Computed values

Compound & Space group & Theory & Result \\
\hline
Ti2NiPtAl2 & P-6m2 & DFT (r2SCAN) & intraband plasma frequency 2.66 eV; RMS Fermi velocity 2.74 ×10⁵ m/s; resistivity–mean free path product (ρλ) 21.1 ×10⁻¹⁶ Ω m²; smallest intraband plasma frequency 2.56 eV; maximum Drude plasma frequency 2.84 eV; resistivity scaling figure of merit ρλ for the best axis 18.5 ×10⁻¹⁶ Ω m² \\
Ag-Al compound AgAl$_{7}$ & Fmmm & DFT (r2SCAN) & intraband plasma frequency 9.23 eV; RMS Fermi velocity 12.0 ×10⁵ m/s; resistivity–mean free path product (ρλ) 7.36 ×10⁻¹⁶ Ω m²; smallest intraband plasma frequency 8.73 eV; maximum Drude plasma frequency 10.08 eV; resistivity scaling figure of merit ρλ for the best axis 6.45 ×10⁻¹⁶ Ω m² \\
Ca-Au-Zn compound CaAu$_{2}$Zn$_{3}$ & P6/mmm & DFT (r2SCAN) & intraband plasma frequency 6.45 eV; RMS Fermi velocity 8.99 ×10⁵ m/s; resistivity–mean free path product (ρλ) 12.0 ×10⁻¹⁶ Ω m²; smallest intraband plasma frequency 5.68 eV; maximum Drude plasma frequency 7.76 eV; resistivity scaling figure of merit ρλ for the best axis 8.88 ×10⁻¹⁶ Ω m² \\
BaMgSn2 & Pnma & DFT (r2SCAN) & intraband plasma frequency 1.50 eV; RMS Fermi velocity 4.18 ×10⁵ m/s; resistivity–mean free path product (ρλ) 99.8 ×10⁻¹⁶ Ω m²; smallest intraband plasma frequency 0.82 eV; maximum Drude plasma frequency 2.04 eV; resistivity scaling figure of merit ρλ for the best axis 60.6 ×10⁻¹⁶ Ω m² \\
scandium platinum silicide ScPt$_{2}$Si$_{3}$ & C2/m & DFT (r2SCAN) & intraband plasma frequency 3.10 eV; RMS Fermi velocity 3.87 ×10⁵ m/s; resistivity–mean free path product (ρλ) 22.1 ×10⁻¹⁶ Ω m²; smallest intraband plasma frequency 2.08 eV; maximum Drude plasma frequency 3.63 eV; resistivity scaling figure of merit ρλ for the best axis 14.9 ×10⁻¹⁶ Ω m² \\
Sc-Pd-Ga compound Sc$_{3}$Pd$_{4}$Ga & P4/mmm & DFT (r2SCAN) & intraband plasma frequency 5.08 eV; RMS Fermi velocity 5.56 ×10⁵ m/s; resistivity–mean free path product (ρλ) 11.0 ×10⁻¹⁶ Ω m²; smallest intraband plasma frequency 4.85 eV; maximum Drude plasma frequency 5.53 eV; resistivity scaling figure of merit ρλ for the best axis 8.85 ×10⁻¹⁶ Ω m² \\
manganese nickel arsenide Mn$_{6}$Ni$_{16}$As$_{7}$ & Fm$\bar{3}$m & DFT (r2SCAN) & intraband plasma frequency 2.26 eV; RMS Fermi velocity 2.41 ×10⁵ m/s; resistivity–mean free path product (ρλ) 25.3 ×10⁻¹⁶ Ω m²; degree of transport spin polarisation -1 % \\
Cu-Au-Zn compound Cu$_{3}$Au$_{2}$Zn$_{3}$ & Pmmm & DFT (r2SCAN) & intraband plasma frequency 8.56 eV; RMS Fermi velocity 11.9 ×10⁵ m/s; resistivity–mean free path product (ρλ) 8.25 ×10⁻¹⁶ Ω m²; smallest intraband plasma frequency 8.40 eV; maximum Drude plasma frequency 8.73 eV; resistivity scaling figure of merit ρλ for the best axis 8.11 ×10⁻¹⁶ Ω m² \\
La$_{2}$ScTe$_{2}$S$_{2}$ & I4/mmm & r²SCAN+rVV10 & intraband plasma frequency 2.51 eV; RMS Fermi velocity 3.46 ×10⁵ m/s; resistivity–mean free path product (ρλ) 27.6 ×10⁻¹⁶ Ω m²; smallest intraband plasma frequency 2.23 eV; maximum Drude plasma frequency 2.64 eV; resistivity scaling figure of merit ρλ for the best axis 25.7 ×10⁻¹⁶ Ω m² \\
Sc2NiIr3 & R-3m & DFT (r2SCAN) & intraband plasma frequency 3.85 eV; RMS Fermi velocity 3.48 ×10⁵ m/s; resistivity–mean free path product (ρλ) 12.2 ×10⁻¹⁶ Ω m²; smallest intraband plasma frequency 3.83 eV; maximum Drude plasma frequency 3.88 eV; resistivity scaling figure of merit ρλ for the best axis 12.0 ×10⁻¹⁶ Ω m² \\
cobalt platinum sulfide Co$_{5}$PtS$_{8}$ & F$\bar{4}$3m & DFT (r2SCAN) & intraband plasma frequency 1.60 eV; RMS Fermi velocity 2.03 ×10⁵ m/s; resistivity–mean free path product (ρλ) 45.0 ×10⁻¹⁶ Ω m²; degree of transport spin polarisation 86 % \\
silver tin selenide AgSn$_{2}$Se$_{4}$ & I$\bar{4}$ & r²SCAN+rVV10 & intraband plasma frequency 2.42 eV; RMS Fermi velocity 4.26 ×10⁵ m/s; resistivity–mean free path product (ρλ) 37.4 ×10⁻¹⁶ Ω m²; smallest intraband plasma frequency 0.62 eV; maximum Drude plasma frequency 2.94 eV; resistivity scaling figure of merit ρλ for the best axis 25.7 ×10⁻¹⁶ Ω m² \\